DFT results

crystal & system & theory & remark & result \\
\hline
clean (0001) face of Al2O3 in the alpha phase & C atom (bonded to H, 2 C and Mg; C-C 1.41 to 1.42 Å, C-Mg 2.46 Å; one of 2 alike) of intact adsorbed MgCp2, areal coverage of 0.73 per square nanometer & r2SCAN ΔSCF on r2SCAN+rVV10 geometries & not checked against measurements; partly dissociated, with a bond stretched by over 18% & core-level C 1s binding-energy shift (relative to C bonded to H, 2 C and Mg in gaseous MgCp2) -0.66 eV; initial-state part of the C 1s shift (relative to C bonded to H, 2 C and Mg in gaseous MgCp2) 0.22 eV; final-state (screening) part of the C 1s shift (relative to C bonded to H, 2 C and Mg in gaseous MgCp2) -0.88 eV \\
bare Si(100) p(2×2) surface with tilted dimers & C atom (in C9H17HfN2; bonded to 3 H and N; one of 4 alike) of the adsorbed product of the step HfCp(NMe2)3 → Hf(C5H5)(NMe2)2* + NMe2*, areal coverage of 0.85 per square nanometer & HSE06 ΔSCF on r2SCAN+rVV10 geometries & not checked against measurements; the product may have lower forms & core-level C 1s binding-energy shift (relative to C bonded to 3 H and N in gaseous HfCp(NMe2)3) -0.02 eV \\